Computed values

Crystal, Symmetry, Case, Theory, Remark, Electron effective mass [m_0]
CaMg3O8, R-3, -, r2SCAN, -, 1.58
InAl3P3Sb, "R3m, no. 160", -, PBEsol, -, 0.33
Al3InSe4, "Cm, no. 8", -, rev-vdW-DF2, doubtful, 0.47
BaCaAl4Se4Te4, C222, -, LDA, -, 0.37
FrCrSe2, "R-3m, no. 166", -, OFR2, -, 0.36
Li2CdSiTe4, I-42m, -, PBEsol, doubtful, 0.23
Ga6P5Sb, "Cm, no. 8", -, GLLB-SC, doubtful, 0.28
SnGeS2Se2, "P2_1/m, no. 11", "isolated sheet, 3-layer slab", HISS, doubtful, 0.31